Task: estimate the DFT (PBE) result for Ag2ClBr [R-3m] (+3% biaxial strain in the (0001) plane, other dimensions held).
Answer: strain energy per atom 9.988 meV per atom and mean in-plane stress σ_∥ (positive = tensile) 2.224 GPa